Simulation summary

zinc-blende ZnS (F-43m, No. 216); MACE-MPA-0 (machine-learned potential); ΔE relative to R3m (form 1) -2.06 meV per atom
MoWO6 (Pmm2, No. 25); DFT-PBEsol; lattice constant a 3.770 angstrom; b 7.498 angstrom; cell length c 3.945 angstrom; theoretical density 5.597 g/cm³; average nearest-neighbor distance ⟨dNN⟩ 1.820 angstrom; shortest Mo–neighbor distance in the first coordination shell 1.720 angstrom
Gd2SCl4 (C2/c, No. 15); PBE+U; largest atomic spin magnetic moment 6.860 μB
Zn4MgO5 (R3m, No. 160); rigid-ion Morse (force field); isotropic shear modulus μ (Hill approximation) 36.23 GPa; Young's modulus E in the Hill approximation 100.3 GPa; elastic constant C11 216.3 GPa; elastic constant C12 118.1 GPa; elastic constant C13 100.4 GPa; elastic constant C33 233.7 GPa